First-principles data

TiO2(001) (anatase, hydroxylated, terminal OH at 4.7 nm⁻²), Br atom (bonded to Hf, and to Ti of the surface; one of 4 alike) of intact adsorbed HfBr4, adsorbate coverage of 0.78 per nm² | r2SCAN on r2SCAN+rVV10 geometries (remark: the real surface's full reconstruction is left out) | Bader charge of Br (ground state): -0.59 e | Bader charge of Br (with the core hole, counting its charge): 0.07 e | adsorbate's gain of Bader electrons with the core hole (which overstates the charge transfer): 0.30 | range of the initial-state Br 3d5/2 shifts over the like atoms (highest less lowest): 0.22 eV
cubic intermetallic CoAl [Pm-3m, cubic], bound Br–vacancy pair, with the vacancy on the Co site,, bromine with 8 Al and 6 Co in its coordination shell | r2SCAN (remark: run without spin, though r2SCAN would give the crystal moments) | Bader charge of Br: -1.25 e | Bader volume of Br: 19.0 Å³